Simulation summary

Formula; Space group; System; Theory; Remark; Result
gaseous GeO(OH)⁻; -; singlet, anion of: hydroxooxogermanium; ωB97X-D3(BJ); -; "ω_1 (harmonic, 6 modes in ascending order) 259 cm⁻¹; ω_2 (harmonic, 6 modes in ascending order) 511 cm⁻¹; ω_3 (harmonic, 6 modes in ascending order) 544 cm⁻¹; ω_4 (harmonic, 6 modes in ascending order) 864 cm⁻¹; ω_5 (harmonic, 6 modes in ascending order) 893 cm⁻¹; ω_6 (harmonic, 6 modes in ascending order) 3809 cm⁻¹"
beta-silicon nitride; P6_3/m, no. 176; Si–B complex (SiN–BSi), charge +2, C1 symmetry, local vibrational mode: the highest of 2, mainly a stretch of N-B; HSE06 at r2SCAN's lattice; -; harm. freq. 1272 cm⁻¹
OH/H2O-terminated AlN(0001) (3:1 ratio, all surface Al atoms capped); -; band of the O-H stretch of OH bonded to Al (2 modes per cell), 1.0 nm² cell; DFT-PBEsol; the slab has an unscreened polarization field; intensity-weighted band center in the harmonic approximation 3683 cm⁻¹
4H-silicon carbide; P6_3mc, no. 186; S–N complex (SC–NC), 4H polytype, charge +1, Cs symmetry, local vibrational mode: the highest of 2, in a phonon gap; PBEsol at r2SCAN's lattice; its lab check passed, but had no case like this; harmonic mode frequency ω (96-site supercell, Brillouin zone sampled at one point) 665 cm⁻¹
rutile SnO2; P42/mnm; vacancy of Sn next to interstitial H, charge -3, C1 but nearly Cs symmetry, local vibrational mode: the 3rd highest of 3 found about its light atoms, mostly of atoms other than the defect's H, in a phonon gap; PBEsol at r2SCAN's lattice; "its lab check passed, but had no case like this; further local modes may be missing"; harm. freq. 408 cm⁻¹
α-cristobalite SiO2(101) with 4.9 single silanols per nm²; -; "band of the symmetric Si-O stretch of O bonded to C and Si (mixed with the skeletal bend at Si bonded to C and three O; one mode per cell) at the reacting site after the step O-H* + Si(nPr)(OMe)3 → O-Si(nPr)(OMe)2* + MeOH, 1.6 nm² cell"; rev-vdW-DF2; "such values missed their lab check in r2SCAN+rVV10; the product may have lower forms"; harm. freq. 750 cm⁻¹
clean Si(001)-2×1; -; band of the Si-H stretch of SiH bonded to Ge and two Si (one mode per cell) at the reacting site after the step Si2H6(g) → Si2H5* + H* (at the two atoms of one dimer (bare Si and bare Ge)), 2.4 nm² cell; rev-vdW-DF2; the product may have lower forms; harm. freq. 2076 cm⁻¹
zincblende Si0.5Ge0.5; -; H–Sn complex (H_i–Sn_Ge), an ordered alloy, charge -1, C3v symmetry, local vibrational mode: the 3rd highest of 4, mostly of atoms other than the defect's H, degenerate; RPBE at r2SCAN's lattice; the cell may be too small; harmonic mode frequency ω (64-site supercell, Brillouin zone sampled at one point) 422 cm⁻¹
B4 zinc(II) oxide; -; N–Al complex (NO–AlZn), charge 0, Cs symmetry, local vibrational mode: the 4th highest of 9; DFT (r2SCAN); its lab check passed, but had no case like this; "harm. freq. 644 cm⁻¹; harmonic vibrational frequency with the defect's ¹⁴N replaced by ¹⁵N 643 cm⁻¹"
hydroxylated (0001) surface of α-Al2O3 at a bridging OH coverage of 15.3 nm⁻²; -; band of the Al-O stretch of OH bonded to two Al (3 modes per cell) at the reacting site after the step O-H* + Hf(MeCp)2Me(OMe) → O-Hf(MeCp)2(OMe)* + CH4, 1.4 nm² cell; DFT-PBEsol; "such values missed their lab check in r2SCAN+rVV10; the product may have lower forms"; intensity-weighted band center in the harmonic approximation 696 cm⁻¹
hydroxyl-terminated monoclinic HfO2(-111) with 2.3 terminal and 2.3 bridged OH per nm²; -; "band of the Hf-O stretch of O bonded to C and Hf (mixed with the antisymmetric Hf-O stretch of O bonded to C and two Hf; one mode per cell) at the reacting site after the step O-H* + Hf(OMe)4 → O-Hf(OMe)3* + MeOH, 1.3 nm² cell"; r2SCAN+rVV10; "such values missed their lab check in r2SCAN+rVV10; the product may have lower forms"; "harm. freq. 488 cm⁻¹; harmonic frequency ω of the deuterated analog (D for H) 471 cm⁻¹"
wurtzite gallium(III) nitride; -; N–Si complex (N_i–Si_Ga), charge 0, Cs symmetry, local vibrational mode: the 3rd highest of 11, mostly of atoms other than the defect's N and Si; DFT (r2SCAN); -; "harm. freq. 856 cm⁻¹; harmonic vibrational wavenumber after ¹⁴N → ¹⁵N isotopic substitution of one N atom 1.45 Å from the defect's N 831 cm⁻¹"
gaseous POF; -; name: fluorooxophosphorus; ωB97X-D3(BJ); -; "ω_1 (harmonic, 3 modes in ascending order) 419 cm⁻¹; ω_2 (harmonic, 3 modes in ascending order) 839 cm⁻¹; ω_3 (harmonic, 3 modes in ascending order) 1358 cm⁻¹"
InGaZnO4; P2/m; Li on Zn's site next to Si on Ga's site, Ga and Zn ordered in rows, charge 0, C1 symmetry, local vibrational mode: the highest of 4; DFT (r2SCAN); its lab check passed, but had no case like this; "harm. freq. 903 cm⁻¹; harmonic frequency with the defect's ²⁸Si replaced by ³⁰Si 890 cm⁻¹"
diamond (carbon); -; B interstitial (B_i), charge +1, Cs but nearly C2v symmetry, local vibrational mode: the highest of 2, mainly a stretch of C-B; PBEsol at r2SCAN's lattice; the structure may be metastable in r2SCAN; harm. freq. 1787 cm⁻¹
gaseous IrO2⁺; -; singlet, cation of: iridium dioxide; ωB97X-D3(BJ); -; "ω_1 (harmonic, 3 modes in ascending order) 164 cm⁻¹; ω_2 (harmonic, 3 modes in ascending order) 1070 cm⁻¹; ω_3 (harmonic, 3 modes in ascending order) 1115 cm⁻¹"
CuAu-I ordered In0.5Ga0.5As; P-4m2, no. 115; As-site O (OAs), In and Ga in alternate (001) planes (the real alloy is mostly random), charge +1, Cs symmetry, local vibrational mode: the 2nd highest of 2; RPBE at r2SCAN's lattice; -; harmonic mode frequency ω (64-site supercell, Brillouin zone sampled at one point) 381 cm⁻¹
gaseous SiBrI⁺; -; doublet, cation of: bromoiodosilylene; ωB97X-D3(BJ); -; "ω_1 (harmonic, 3 modes in ascending order) 106 cm⁻¹; ω_2 (harmonic, 3 modes in ascending order) 367 cm⁻¹; ω_3 (harmonic, 3 modes in ascending order) 556 cm⁻¹"
H-saturated Ge(100)-2×1 (two H per dimer, one on each Ge); -; band of the antisymmetric Hf-Cl stretch of Cl bonded to Hf (2 modes per cell) at the reacting site after the step Ge-H* + HfCl4 → Ge-HfCl3* + HCl, 1.3 nm² cell; r2SCAN+rVV10; the product may have lower forms; "intensity-weighted band center in the harmonic approximation 395 cm⁻¹; harmonic frequency ω of the deuterated analog (D for H) 395 cm⁻¹"
C-type yttria; -; H–Al complex (H_i–Al_Y), charge +1, C1 symmetry, local vibrational mode: the 3rd highest of 6, a bend or wag of H across its bond to O; DFT (r2SCAN); the structure may be metastable in r2SCAN; harm. freq. 809 cm⁻¹
gaseous ZrF(OH); -; name: fluoro(hydroxo)zirconium; ωB97X-D3(BJ); a ground state's spin is unsure; "ω_1 (harmonic, 6 modes in ascending order) 93 cm⁻¹; ω_2 (harmonic, 6 modes in ascending order) 385 cm⁻¹; ω_3 (harmonic, 6 modes in ascending order) 416 cm⁻¹; ω_4 (harmonic, 6 modes in ascending order) 617 cm⁻¹; ω_5 (harmonic, 6 modes in ascending order) 692 cm⁻¹; ω_6 (harmonic, 6 modes in ascending order) 3998 cm⁻¹"
gaseous IrCl2Br⁺; -; quartet, cation of: bromodichloroiridium; ωB97X-D3(BJ); a ground state's spin is unsure; "ω_1 (harmonic, 6 modes in ascending order) 77 cm⁻¹; ω_2 (harmonic, 6 modes in ascending order) 99 cm⁻¹; ω_3 (harmonic, 6 modes in ascending order) 114 cm⁻¹; ω_4 (harmonic, 6 modes in ascending order) 336 cm⁻¹; ω_5 (harmonic, 6 modes in ascending order) 457 cm⁻¹; ω_6 (harmonic, 6 modes in ascending order) 476 cm⁻¹"
gaseous CoI3⁻; -; quartet, anion of: cobalt triiodide; ωB97X-D3(BJ); -; "ω_1 (harmonic, 6 modes in ascending order) 41 cm⁻¹; ω_2 (harmonic, 6 modes in ascending order) 42 cm⁻¹; ω_3 (harmonic, 6 modes in ascending order) 80 cm⁻¹; ω_4 (harmonic, 6 modes in ascending order) 139 cm⁻¹; ω_5 (harmonic, 6 modes in ascending order) 263 cm⁻¹; ω_6 (harmonic, 6 modes in ascending order) 263 cm⁻¹"
CaF2; Fm-3m; O on F's site next to interstitial H, charge 0, C3v symmetry, local vibrational mode: the 2nd highest of 2, a bend or wag of H across its bond to O, 2-fold degenerate; RPBE at r2SCAN's lattice; -; harm. freq. 790 cm⁻¹
gaseous BFBr⁺; -; singlet, cation of: bromofluoroboron; ωB97X-D3(BJ); -; "ω_1 (harmonic, 4 modes in ascending order) 374 cm⁻¹; ω_2 (harmonic, 4 modes in ascending order) 379 cm⁻¹; ω_3 (harmonic, 4 modes in ascending order) 591 cm⁻¹; ω_4 (harmonic, 4 modes in ascending order) 1767 cm⁻¹"